DFT results

According to DFT-r2SCAN, Hf2PtAl3 (P63/mmc, hexagonal) has a density ρ of 10.45 g/cm^3, an energy relative to the most stable decomposition products of -6 meV/atom, an atomisation energy per atom of 5.68 eV per atom and a DOS at the Fermi level of 0.71 per eV per atom.
According to r2SCAN+rVV10, KPSe2S (Immm, orthorhombic) has a net magnetization of 0.00 μB per atom.